r2SCAN+SOC run on Sc1 Te1 in #194, Bi_Sc center, 1/16 substitution finished: density of states within about 0.4 eV of the Fermi level = 0.677 states/eV per atom
HSEsol run on TlF3 in Pnma finished: calculated smallest direct gap = 3.244 eV
r2SCAN+rVV10 run on Cu1 F6 Ni1 in #148, (11-20) face, 4.9 Å slab (remark: doubtful: it includes the strain energy of another functional's geometry) finished: surface energy = 0.88 J/m²
r2SCAN run on F6 Ni1 Rh1 in #148, Fᵢ (q = 0) center, supercell size: 32 atoms finished: net spin moment of the cell = 11 μB, largest spin moment on one atom = 1.802 μB
TM run on In5Ga2P3As4 in Cm, neutral In vacancy (site 3 of 5), 42-atom cell, from the pure elements (remark: doubtful: it includes the strain energy of another functional's geometry) finished: formation energy = 3.61 eV
r2SCAN run on Bi1 In9 Mg2 in #123, Cd_Mg center, 1/4 substitution finished: density of states within about 0.4 eV of the Fermi level = 0.412 states/eV per atom
r2SCAN run on Nb3W4Mo in P4mm, (110) surface, 9.0 Å film finished: density of states within about 0.2 eV of the Fermi level = 0.743 states/eV per atom
r2SCAN run on MgLaCu2Al in I-4m2, (100) surface, 8.3 Å film finished: mean distance to the nearest neighbour = 2.610 Å, distance between the film's outermost nuclei = 6.389 Å, shortest distance between two atoms = 2.430 Å
r2SCAN run on Hf3CoGe2 in Pnma, (001) surface, 10.3 Å film finished: mean distance to the nearest neighbour = 2.513 Å, distance between the film's outermost nuclei = 9.137 Å, shortest distance between two atoms = 2.334 Å
PET-OMAD-S (machine-learned potential) run on Ag3BrI2 in Imm2 finished: bulk modulus = 32 GPa
LDA run on Ag2 Ba1 in #191, (11-20) face, 14.4 Å slab finished: density of states within about 0.2 eV of the Fermi level = 0.355 states/eV per atom
PBEsol run on As1 Au2 Rb1 S4 in #23 finished: lowest optical phonon at the zone centre (negative if imaginary) = 20.59 cm⁻¹
HSE06 run on Al1 K1 S1 Te1 in #24 finished: shear modulus (Hill average) = 12.06 GPa, Young's modulus (Hill average) = 31.39 GPa, Poisson's ratio (Hill average) = 0.301, longitudinal speed of sound in a polycrystal = 3.750 km/s, transverse speed of sound in a polycrystal = 2.000 km/s, elastic Debye temperature = 211.6 K
r2SCAN+D4 run on Ag1 Al3 in #129, (100) face, 10.1 Å slab finished: surface energy = 1.17 J/m²
r2SCAN run on Cl4 F1 Ti1 Tl2 in #123, Br_Cl center, 1/16 substitution finished: substitution energy = 0.38 eV
PBEsol run on Hf2Al2Si2C5 in R3m finished: density of states within about 0.4 eV of the Fermi level = 0.165 states/eV per atom